Formula & Space group & Case & Functional & Remark & Result & expt. \\
\hline
Ba4Zn2In & R-3m & (11-20) surface, 8.6 Å film & HISS & - & calculated band gap 0.00 eV & - \\
chalcopyrite zinc germanium arsenide & I-42d & Ni_Zn defect, dopant: Ni, 6.25% & DFT-HSE06 & doubtful & calculated widest DOS gap near the Fermi level E_F 0.660 eV; calculated ε(lowest unoccupied) − ε(highest occupied) 0.660 eV; total spin moment m_s of the cell 2 Bohr magnetons & undoped ZnGeAs2 (chalcopyrite, I-42d): band gap 1.15 eV (at Γ) \\
Cr2ZnC & R-3m & (11-20) surface, d_slab = 5.6 Å & DFT-r2SCAN & - & average nearest-neighbor distance 2.097 Å; film thickness t from the outermost nuclear positions 4.377 Å; shortest interatomic distance 1.934 Å & - \\
NaAg2AsO4 & I-42m & (1 0 0) surface, d_slab = 12.3 Å & DFT (LDA) & - & EA 5.65 eV & - \\
M'-lutetium tantalate & P2/c & - & DFT-r2SCAN & - & isotropic shear modulus μ (Hill approximation) 75.84 GPa; E_VRH 194.5 GPa; ν_VRH 0.282; polycrystalline longitudinal elastic wave velocity v_l 5.072 km s⁻¹; v_t (polycrystal) 2.793 km s⁻¹; Debye temperature (elastic) 405.3 K & - \\
La2RuIr3 & P63/mmc & (10-10) surface, d_slab = 14.1 Å & DFT-r2SCAN & - & surface formation energy 1.67 J/m^2 & - \\
calcium hydride iodide & P4/nmm & 2D sheet, number of layers: 2 & HSE06+D3 & - & calculated E_g (direct) 4.953 eV & - \\
Sr2Rh4PdSb3 & P-4m2 & neutral Sb vacancy (4-fold site), 30-atom cell & DFT-r2SCAN & - & DOS within ~0.4 eV of E_F 0.637 states/eV per atom & - \\
B1 indium arsenide & - & (1 1 0) surface, d_slab = 8.0 Å & DFT (LDA) & - & work function 4.92 eV & InAs (F-43m): work function 4.9 eV (single crystal, (110) face, cleaved facet) \\
Ru5Rh4Pt & Pm & neutral Ru_Rh defect (next to 2 Pt, 6 Rh and 4 Ru), pure-element reservoirs, 40-atom supercell & DFT-HSE06 & doubtful: it includes the strain energy of another functional's geometry & E_form -0.02 eV & - \\
NiAgCu2 & R-3m & (11-20) surface, d_slab = 6.6 Å & DFT-r2SCAN & - & surface formation energy 1.46 J/m^2 & - \\
Pt7Cu4 & P-1 & - & vdW-DF-cx & - & DOS within ~0.4 eV of E_F 0.892 states/eV per atom & - \\